1. CH3-terminated amorphous SiO2 (4.1 Si-CH3 nm⁻²), surface Si atom (bonded to 3 O, and to F of the adsorbate; 1.2 Å below the adsorbate-free surface's top heavy atom) beside reacted hexafluorobutadiene (split into C5H3F5 (with CH3 from the slab, with no bond to the surface) and F (on Si)), surface coverage 0.69 nm⁻²: r²SCAN+rVV10 (remark: one small patch, and a learned potential made the glass; other products may be lower) distance from Si to its nearest bonded O neighbour 1.61 Å, longest Si–O bond 1.63 Å, surface–adsorbate Si–F bond length 1.57 Å